Calculated properties

When interstitial N₂ in amorphous Ga-Zn-O (Ga:Zn = 2:1) (at a site beside a void where it rests at charge 0 as an N2 molecule, with N bonded to no metal, and N bonded to no metal, Fermi level at the conduction band minimum, against N2 gas) is calculated with DD-PBE0 (remark: a learned potential made the glass; not checked against measurements; without dispersion; one site in one model), the formation energy (charge 0) is 0.97 eV.
We ran r2SCAN ΔSCF on r2SCAN+rVV10 geometries on an N atom (in C12H30N4W; bonded to C and W, and to Hf of the surface) of reacted W(NtBu)2(NMe2)2 (turned into C12H31N4OW (with OH from the slab, on Hf and O)) on hydroxylated monoclinic HfO2(-111), with 2.3 terminal OH and 2.3 bridging OH per nm² (coverage 0.57 per nm²) (remark: not checked against measurements; other products may be lower) and found that its core-level N 1s binding-energy shift (relative to N bonded to C and W in gaseous W(NtBu)2(NMe2)2) is -0.31 eV, its initial-state part of the N 1s shift (relative to N bonded to C and W in gaseous W(NtBu)2(NMe2)2) is 0.80 eV and its final-state (screening) part of the N 1s shift (relative to N bonded to C and W in gaseous W(NtBu)2(NMe2)2) is -1.11 eV.
We ran LC-ωPBE-D3(BJ)/SMD//B3LYP-D4 on Si–Si bond cleavage in the silicon cluster model SiH₃-SiH₃ by HF in water (4 further explicit waters, etchant at 1 mol/L, associative path) (remark: this method missed its lab check; a structure keeps a stray imaginary mode) and found that its Gibbs energy barrier at 25 °C (largest rise from the reactants or any minimum reached first) is 113.3 kJ/mol and its log10 of the Eyring rate per bond in s⁻¹ (25 °C, 1 mol/L of etchant) is -7.1.
When the gas-phase dissociative electron attachment e⁻ + TiCl3(dmae) → TiCl3⁻ + dmae (dmae: 2-dimethylaminoethoxo) is calculated with B2GP-PLYP-D3(BJ)//ωB97X-D3(BJ) (remark: not checked against measurements), the thermochemical threshold energy at 0 K is 2.80 eV.
We ran r2SCAN on Brᵢ migration in cubic platinum (Fm-3m) (at the highest saddle for diffusion in three dimensions, Br next to 8 Pt, host Pt displaced off the lattice sites) (remark: run without spin, though r2SCAN would give the crystal moments) and found that its vibrational energy ħω of Br in the fixed host (lower of two modes across the path) is 26 meV and its vibrational energy ħω of Br in the fixed host (higher of two modes across the path) is 40 meV.
When a surface Ge atom (bonded to 3 Ge, and to Cl of the adsorbate; 1.7 Å below the adsorbate-free surface's top heavy atom) beside reacted ZrCl4 (split into Cl3HOZr (with OH from the slab, on O) and Cl (on Ge)) on Ge(100)-(2×1):H,OH with one of each on every dimer and all OH along the same edge of the row (coverage 0.78 per nm²) is calculated with PBEsol ΔSCF on r2SCAN+rVV10 geometries (remark: its lab check passed, but had no case like this; a 3p hole stands in for the 3d one; other products may be lower), the core-level Ge 3d5/2 binding energy (from the vacuum level of the adsorbate-free surface, calibrated to one measured line) is 34.44 eV and the core-level Ge 3d5/2 binding-energy shift (relative to the substrate's own line) is 0.57 eV.
We ran optB86b-vdW on an antiparallel bilayer of WSi2N4 on MoSi2N4 sliding from AbBcBbA BaAcAaB to AbBcBbA CbBaBbC stacking (sites lettered from the bottom, anions in capitals, strained to a common lattice) (remark: not checked against measurements; this method probably binds layers somewhat too strongly) and found that its interlayer binding energy (in AbBcBbA BaAcAaB stacking) is 29.56 meV/Å², its sliding barrier (out of AbBcBbA BaAcAaB stacking) is 39.03 meV per unit cell, its sliding barrier per area (out of AbBcBbA BaAcAaB stacking) is 5.338 meV/Å² and its sliding barrier (out of AbBcBbA CbBaBbC stacking) is 0.63 meV per unit cell.
We ran harmonic transition-state theory on RPBE//rev-vdW-DF2 on the reaction iPr-amd* → CH3CH(CH3)NCCH3* + CH3CH(CH3)N* on Al-terminated NiAl(100) (iPr-amd: N,N'-diisopropylacetamidinate) and found that its log10 of the forward rate constant in s⁻¹ (200 °C) is 8.1, its log10 of the forward rate constant in s⁻¹ (300 °C) is 8.8, its log10 of the forward rate constant in s⁻¹ (400 °C) is 9.3 and its log10 of the backward rate constant in s⁻¹ (300 °C, per site at unit coverages) is 2.6.